RPBE gives Ni8Al2P (space group No. 139) (slab: large) (remark: +2.01 eV on another face) an adsorption energy of C by RPBE of 0.86 eV.
r2SCAN+D4 predicts that Bi4AuTe3 (space group No. 166) has a density of 9.14 g/cm³ and a states at Fermi level of 0.294 per eV per atom.
HSE06 gives SnO(SO4) (space group No. 52) a theoretical band gap of 4.74 eV.
r²SCAN gives Re5RuN2 (space group No. 26) an energy of formation of -0.07 eV per atom.
r²SCAN predicts that KHgF3 (space group No. 62) has an energy of formation of -2.18 eV per atom.
HSE06 gives CuAlI4 (space group No. 82) a theoretical band gap of 4.00 eV.
r²SCAN gives Ti2AlSi3 (space group Amm2) a density of 3.94 g/cm³, an energy above competing phases of 7 meV/atom, a cohesive energy of 5.05 eV/atom and a states at Fermi level of 0.33 per eV per atom.
HSE06 predicts that Hg10GeTcSe4S8 (space group No. 7) has a theoretical band gap of 0.91 eV.
r²SCAN gives a (212)-oriented surface of TiAuAl2 (space group No. 123) a surface energy of 1.78 J/m².
HSE06+D3 gives RbMo2O4F5 (space group Imm2) an energy of formation of -2.38 eV per atom.
HSE06 predicts that a neutral oxygen vacancy (VO) in ordered Li2Hf0.5Zr0.5O3 (space group No. 5) has a change of the net moment by a vacancy of 0.00 μB.
r²SCAN predicts that an interstitial hydrogen atom (H_i) in SrLaScGeO6 (space group No. 146) has a binding energy of one added H atom of -3.02 eV, a volume that one added H atom takes up of 14.8 Å³ and a change of the cell's net moment with one H atom added of 1 μB.
r²SCAN gives yttrium gallium garnet (Y3Ga5O12) (space group No. 230) a density of 5.79 g/cm³, an energy above competing phases of -49 meV/atom and a cohesive energy of 5.85 eV/atom. Measurements on it find a density of 5.79 g/cm³ (garnet, single crystal, 298 K).
r²SCAN predicts that Ni13Pd2Al4Si (space group No. 83) has a bulk modulus of 205 GPa.
r2SCAN+U gives Ca3MoO6 (space group R-3) an energy of formation of -2.92 eV per atom.
r2SCANh predicts that BaTa2O6 (space group P63/mcm) has a theoretical band gap of 5.70 eV. Experimentally, BaTa2O6 (orthorhombic) has a band gap of 4.1 eV.